Calculated properties

Compound  System  Method  Remark  Result
product complex of the gas-phase abstraction Co(tmeda)Cl2 + NH2 → Co(CH3N(CH3)CH2CHN(CH3)CH3)Cl2 + NH3  triplet; tmeda: tetramethylethylenediamine  ωB97X-D3(BJ)  spin-contaminated  C–H distance (bond broken in the reaction) 4.99 Å; MBO(C–H) for the bond broken during the reaction 0.00; distance between the N and H atoms that become bonded in the reaction 1.01 Å; MBO of the N–H bond that forms in the reaction 0.98
the reactant complex of the gas-phase abstraction Ir(Me-amd)(CO)2 + NH2 → Ir(CH3NC(CH2)NCH3)(CO)2 + NH3  doublet; Me-amd: N,N'-dimethylacetamidinate  ωB97X-D3(BJ)  -  C–H distance (bond broken in the reaction) 1.10 Å; MBO(C–H) for the bond broken during the reaction 0.93; distance between the N and H atoms that become bonded in the reaction 2.79 Å; MBO of the N–H bond that forms in the reaction 0.00
gas-phase abstraction reaction of O atoms with Ta(CH3)3Cl2 to give Ta(CH2)(CH3)2Cl2 and OH  -  ωB97X-D3(BJ)  -  reacting C-H bond length in reactant 1 1.10 Å; first-reactant Mayer bond order for the C–H bond that undergoes reaction 0.93; q_Hirshfeld(Ta) in the first reactant 0.68 e; partial charge on the reacting carbon atom of the first reactant (Hirshfeld) -0.27 e
Ta(CH3)3Cl2 + CH3 → Ta(CH2)(CH3)2Cl2 + CH4 (abstraction, gas phase)  -  ωB97X-D3(BJ)  -  reacting C-H bond length in reactant 1 1.10 Å; first-reactant Mayer bond order for the C–H bond that undergoes reaction 0.93; q_Hirshfeld(Ta) in the first reactant 0.68 e; partial charge on the reacting carbon atom of the first reactant (Hirshfeld) -0.27 e